DFT results

Compound & System & Functional & Remark & Segregation energy from a substitutional site in bulk Ru (negative if bound) (most stable site) [eV] \\
\hline
Si at the Σ13 (31-40)[0001] symmetric tilt grain boundary in hcp Ru & one solute atom per 0.83 nm² & GGA-PBEsol & the same calculation in r2SCAN missed its lab check & -1.47 \\